Simulation summary

Fe2VGa [Fm-3m] by r2SCAN => density 7.93 g/cm³, energy above competing phases 16 meV/atom, cohesive energy 4.37 eV/atom, states at Fermi level 0.35 per eV per atom